Simulation summary

We ran DFT-LDA on the (100) surface of Te (tellurium) (Cmmm, No. 65) (9.0 Å film) and found that its E$_{surf}$ is 0.43 J m-2.